compound, symmetry, case, expt., theory, remark, result
Ir2USi2, P4/nmm, -, -, LDA, not the ground state, reflectance at 589 nm 56.90 %; refractive index at 589 nm 3.127; extinction coefficient at 589 nm 3.462; refractive index at 193 nm 2.214; extinction coefficient at 193 nm 2.017
Rh2TaMg, P4/mmm, -, -, WC, -, reflectance at 589 nm 51.68 %; refractive index at 589 nm 3.184; extinction coefficient at 589 nm 2.975; refractive index at 193 nm 1.343; extinction coefficient at 193 nm 2.498
3R graphite (C), -, +0.5% uniaxial strain along [11-20], "unstrained C (diamond, Fd-3m): refractive index = 2.4 (optical)", r²SCAN+rVV10, -, reflectance at 589 nm 27.34 %; refractive index at 589 nm 2.526; extinction coefficient at 589 nm 1.214; refractive index at 193 nm 0.842; extinction coefficient at 193 nm 0.617
GaIn2P2As, Immm, at 20 GPa, -, PBEsol, -, reflectance at 589 nm 50.45 %; refractive index at 589 nm 5.029; refractive index at 193 nm 1.178; extinction coefficient at 193 nm 2.570
Ge3Si3C4, Imm2, -, -, r²SCAN+D3(BJ), -, reflectance at 589 nm 18.33 %; refractive index at 589 nm 2.433; extinction coefficient at 589 nm 0.362; refractive index at 193 nm 2.907; extinction coefficient at 193 nm 2.639
MnNiCa3O6, R-3c, -3.6% biaxial strain in the (11-20) plane, -, PBEsol, not the ground state; doubtful: two programs disagree under PBEsol, reflectance at 589 nm 18.89 %; refractive index at 589 nm 2.519
Be3Pb3S2Se4, Cm, +1.5% uniaxial strain along [010], -, HSE06, "doubtful: the k-mesh, or the interpolation on it, may be too coarse", reflectance at 589 nm 26.71 %; refractive index at 589 nm 3.131; extinction coefficient at 589 nm 0.155
BiRu2O6, P-31m, +1% biaxial strain in the (0001) plane, -, OFR2, -, reflectance at 589 nm 21.09 %; refractive index at 589 nm 2.495; extinction coefficient at 589 nm 0.657; refractive index at 193 nm 1.922; extinction coefficient at 193 nm 1.586
NiCoVSi3, R3m, +2.25% uniaxial strain along [1-100], -, PBEsol, "doubtful: differences from other cells or methods may come from unequal k-meshes, smearings or other settings", reflectance at 589 nm 51.73 %; refractive index at 589 nm 4.571; extinction coefficient at 589 nm 2.616
naquite (FeSi), -, -4.5% biaxial strain in the (110) plane, -, LDA, "doubtful: the pseudopotential, basis or grid may have caused an error", reflectance at 589 nm 40.69 %; refractive index at 589 nm 3.766; extinction coefficient at 589 nm 1.638; refractive index at 193 nm 3.590; extinction coefficient at 193 nm 1.708
ordered AlP0.4As0.6, I-4m2, at 1 GPa, -, RS-DDH, -, reflectance at 589 nm 23.93 %; refractive index at 589 nm 2.916; extinction coefficient at 589 nm 0.000; refractive index at 193 nm 2.077; extinction coefficient at 193 nm 3.062
Bi2FeCaO6, R3, -, -, OFR2, -, reflectance at 589 nm 24.73 %; refractive index at 589 nm 2.860; extinction coefficient at 589 nm 0.547; refractive index at 193 nm 1.661; extinction coefficient at 193 nm 1.936